Calculated properties

crystalline Si₃Ge (P-4m2) with 2.5×10²⁰ cm⁻³ of B impurities at 0.694% Si-site occupancy, ordered alloy, periodic array of neutral dopants, site beside 4 Si, at the undoped r2SCAN lattice, site symmetry -42m, no spin-orbit coupling
functional: DFT (r2SCAN)
remark: not checked against measurements; another form is close in energy, and other methods may prefer it
energy of the conduction valley at 0.33 of the way from Γ to Z relative to the band edge (undoped host): 0.189 eV
change on doping in the energy of the conduction valley at 0.33 of the way from Γ to Z relative to the band edge: 0.011 eV

Ta₂Si (ditantalum silicide) (I4/mcm, No. 140), after r2SCAN structural relaxation
functional: DFT (r2SCAN)
⟨v_F⟩: 4.46 ×10⁵ m/s

pristine AlN(101̄0), surface Al atom (bonded to 3 N; 0.2 Å below the surface's top heavy atom; one of 6 alike)
functional: HSE06 ΔSCF on r²SCAN+rVV10 geometries
remark: its lab check passed, but had no case like this; its calibration, in a metal, may not carry over
E_B(Al 2p3/2) (E_vac = 0, calibrated to one experimental line): 78.27 eV

Ga-site Al with added F close to the a-Al₂O₃/a-InGaZnO₄ interface, at a depth of 2.2 Å in amorphous InGaZnO₄ from interface 1
functional: hybrid DFT (HSE06)
remark: one site in one model; shallow levels aren't counted
preferred charge state for a Fermi level at the valence band top of amorphous InGaZnO₄: 1 e
q at E_F = E_CBM of amorphous InGaZnO₄: -1 e

Ru(0001) fully covered with fcc-site H, surface Ru atom (bonded to 2 H and 9 Ru, and to Cl of the adsorbate; level with the adsorbate-free surface's top heavy atom; one of 3 alike) beside reacted Cl2 (split into 2 × Cl (on Ru)), at a coverage of 0.99/nm²
functional: r²SCAN ΔSCF on r²SCAN+rVV10 geometries
remark: other products may be lower
binding energy E_b of the ruthenium 3d5/2 level with respect to the Fermi energy after calibration to one experimental line: 279.87 eV
Ru 3d5/2 relative binding energy (substrate line set to zero): -0.12 eV
initial-state term of ΔE_B(Ru 3d5/2) relative to the substrate line: -0.07 eV
final-state term of ΔE_B(Ru 3d5/2) relative to the substrate peak: -0.05 eV

LiBi (P4/mmm, No. 123), after r2SCAN structural relaxation
functional: PBEsol + Boltzmann transport with a constant relaxation time
remark: the same calculation in r2SCAN missed its lab check on Hall coefficients for a constant mean free path; a component's sign depends on the scattering that is assumed; so anisotropic that a polycrystal's value can lie far from the mean
295 K ordinary Hall coeff. (low field, B along a, − for electrons, + for holes): 0.685 ×10⁻¹⁰ m³/C
R_H (ordinary, B → 0, B ∥ c, T = 295 K, negative if electron-like): -0.363 ×10⁻¹⁰ m³/C
295 K ordinary Hall coeff. (low field, avg. over directions, − for electrons, + for holes): 0.335 ×10⁻¹⁰ m³/C

*MoO(OH) → *MoO₂ + *H on Mo₅Si₃(110) (Si-terminated)
functional: harmonic transition-state theory on optB88-vdW//rev-vdW-DF2
remark: the same calculation in rev-vdW-DF2 missed its lab check on barriers
log10 of the forward rate constant in s⁻¹ at 200 °C: 3.2
log10 of the forward rate constant in s⁻¹ at 300 °C: 4.9
log10 of the forward rate constant in s⁻¹ at 400 °C: 6.0
log10 k_b (s⁻¹ per site, unit coverages) at 300 °C: 1.8

one Cu atom on a free-standing pristine MoSe₂ monolayer with the trigonal prismatic 1H structure
functional: rev-vdW-DF2 on r²SCAN+rVV10 geometries
remark: not checked against measurements
through-sheet diffusion barrier from where the atom lands: 2.17 eV

ion-pair production in the gas phase (e + RhHCl → RhH⁺ + Cl⁻ + e)
functional: PBE0-D3(BJ)//ωB97X-D3(BJ)
remark: not checked against measurements
thermochemical threshold at 0 K: 8.18 eV

3C-silicon carbide (F4̄3m, No. 216), B at the Si position, most stable configuration of each charge state
functional: hybrid DFT (HSE06)
remark: not checked against measurements
shift of the defect formation energy on -1.5% hydrostatic volume change, q = -1, Fermi level pinned at the valence band maximum: -138 meV
shift of the defect formation energy on +1.5% hydrostatic volume change, q = -1, Fermi level pinned at the valence band maximum: 132 meV
strain-induced change in formation energy of the defect in charge state -1 with the Fermi level at the valence band maximum, most favourable orientation, (001) biaxial strain of -2%: -334 meV
strain-induced change in formation energy of the defect in charge state -1 with the Fermi level at the valence band maximum, most favourable orientation, (001) biaxial strain of +2%: 79 meV
E_form(ε = -1%) − E_form(ε = 0), uniaxial σ ∥ [110], q = -1, E_F = E_V, lowest-energy orientation: -134 meV
E_form(ε = +1%) − E_form(ε = 0), uniaxial σ ∥ [110], q = -1, E_F = E_V, lowest-energy orientation: 21 meV

Al₂O₃/GaN(0001), O atom (bonded to 3 Al at 1.79 to 2.17 Å; 5.1 Å from the defect's centre; 4.7 Å into the amorphous Al2O3 from the interface at the N face (000-1) of GaN) at an O vacancy (charge 0; 4.8 Å into the amorphous Al2O3 from the interface at the Ga face (0001) of GaN) in a stack
functional: r²SCAN ΔSCF on HSE06 geometries
remark: atoms' shifts narrowly missed their lab check; one small model of the interface; the glass has partly ordered
O 1s binding energy shift with respect to the same atom without the defect: -0.03 eV

bare C54-TiSi2(001), reaction [C5H7O2]* + Ru(tmm)(CO)3 → [C5H7O2]Ru(tmm)(CO)2* + CO (Ru(tmm)(CO)3 = tricarbonyl(trimethylenemethane)ruthenium) at a full inhibitor layer of acetylacetone (enol) (bound by Hacac → C5H7O2* + H*; 2.6 per nm²), less one molecule per cell,, 1.57 nm² cell
functional: r²SCAN+rVV10
remark: not checked against measurements; the slab has a lower form; the top may be a constrained point on the way into the layer
transition-state energy relative to the separated reactants: 0.24 eV

S dopant at the coincident-lattice interphase boundary between Rh(111) and body-centred cubic Ta(110), solute coverage 1 atom per 0.75 nm², 6:5 coincidence cell, 19.5° rotation, Ta strained -0.4% and -2.4%
functional: DFT (r2SCAN)
remark: not checked against measurements; an idealized interface, with no sites tried inside the Ta
lowest segregation energy, referenced to a substitutional site in bulk Rh (negative values favour segregation): -0.98 eV

diamond (carbon), Co in an interstitial position, -1 charge state, excluding phonon scattering by free carriers
functional: PBEsol (partly with r²SCAN force constants) + T-matrix and Boltzmann transport
remark: the same calculation in r2SCAN missed its lab check on dopants that give free carriers; from a small supercell, whose images affect the defect strongly
phononic thermal conductivity at 300 K with 1 × 10¹⁷ defects per cubic centimeter: 2280 W m-1 K-1
phonon heat conductivity for 1 × 10¹⁸ defects per cubic centimetre at 300 K: 2070 W m-1 K-1
300 K lattice thermal conductivity at a defect density of 1E19 cm-3: 1250 W m-1 K-1
phonon thermal conductivity at 300 K and a defect density of 1 × 10²⁰ cm⁻³: 377 W m-1 K-1

β-silicon nitride (P6₃/m, No. 176), Pb at the Si position, most stable configuration of each charge state
functional: hybrid DFT (HSE06)
remark: not checked against measurements
relaxation volume of the defect with charge -2, electron chemical potential at the VBM: 11.8 Å³
relaxation volume of the defect with charge -2, electron chemical potential at the CBM: 7.4 Å³
biaxial strain coefficient of the formation energy ((001) plane, tensile strain positive) in charge state -2, Fermi energy at the valence-band maximum: -397 meV/%
strain derivative of the defect formation energy for uniaxial stress along [100] (tensile strain positive), charge state -2, E_F at the VBM, minimum over defect orientations: -278 meV/%
upper limit over orientations of the formation energy vs. tensile strain slope, uniaxial stress along [100], charge -2, Fermi energy at the valence band edge: 35 meV/%

tetragonal P42/nmc phase of ZrO₂ with 6.25% Ce on cation sites, the dopants filling neighbouring cation planes one after another, planes normal to the polar phase's c axis, relaxed lattice, Zr₃₀Ce₂O₆₄ simulation cell
functional: DFT (LDA)
remark: the same calculation in r2SCAN+rVV10 missed its lab check
mean static relative permittivity at constant strain: 39.3
minimum principal static dielectric constant (clamped, constant strain): 21.7
intermediate principal low-frequency dielectric constant at constant strain, ionic plus electronic: 46.7
highest principal component of the static clamped-strain permittivity: 49.5